With LDA, we obtain for In2SnSTe2 [P3m1, trigonal] a volume per atom of 27.0 A^3/atom.
With PBEsol, we obtain for Co2PtNi [Pmma, orthorhombic] a first-shell Ni bond distance (max.) of 2.685 Å.
Calculations on Li4Cl2IBr [I-4, tetragonal] with PET-OMAD-S+D3(BJ) (machine-learned potential) yield a bulk elastic modulus of 24 GPa.
With r2SCAN, we obtain for Cd2Hf7O16 [R-3, rhombohedral] a crystallographic density Dx of 9.519 g cm⁻³, an average nearest-neighbor distance ⟨dNN⟩ of 2.075 Å, a lattice parameter along the a axis of 6.299 Å, a c lattice constant of 26.36 Å and an average distance from the Cd site to its 8 nearest neighbors of 2.523 Å.
With PBEsol, we obtain for Ti5Ru3 [P4/mmm, tetragonal] (+2.4% (100) biaxial strain) a density of states N(E) averaged over approximately EF ± 0.2 eV of 0.744 states/eV per atom, an E_strained − E_unstrained of 20.18 meV per atom and an avg. in-plane stress (+ = tension) of 8.882 GPa.
Calculations on D022 niobium trialuminide [I4/mmm, tetragonal] (+2% biaxial strain parallel to (110), zero out-of-plane strain) with PET-OMAD-S (machine-learned potential) yield an E_strained − E_unstrained of 10.82 meV per atom and an avg. in-plane stress (+ = tension) of 5.400 GPa.
With mBJ, we obtain for Ba3As2S8 [P-3m1, trigonal] (-1.5% (0001) biaxial strain) a calculated bandgap energy of 2.06 eV.
Calculations on Pb2SnSiP4 [I-4, tetragonal] with LDA (remark: doubtful: it relaxed to a cell whose proportions differ from the given one's by over 8%) yield a volume per atom of 23.4 A^3/atom.